DFT results

crystal	space group	case	method	remark	highest-frequency Γ mode without LO–TO splitting [cm^-1]
trigonal InGaPAs	P3m1, No. 156	under biaxial strain of +1.2% in the (0001) plane	DFT (LDA)	without LO-TO splitting	324
Ga2B3N3Sb2	Cm	-	PET-MAD-S 1.6 (machine-learned potential)	without LO-TO splitting	1020
trigonal Al4SbAs3	P3m1, No. 156	-	DFT-PBEsol	without LO-TO splitting	374
orthorhombic LiLaPbP2	Pmmm, No. 47	-	DFT-PBEsol	without LO-TO splitting	374
tetragonal CaLaAlO4	I4mm, No. 107	-	DFT-PBEsol	without LO-TO splitting	730
orthorhombic TaTiSi2	Cmmm, No. 65	-	DFT (LDA)	without LO-TO splitting	385
cubic Rb2BiNbO6	Fm-3m, No. 225	-	DFT-PBEsol	without LO-TO splitting	756
ScAlO3	R3m	-	DFT-PBEsol	without LO-TO splitting	668